Calculated properties

Compound	Space group	System	Functional	Net spin moment of the cell [μB]	Largest spin moment on one atom [μB]
HZO	P-4m2	neutral Zr vacancy (V_Zr), 24-atom cell	LDA	4	0.659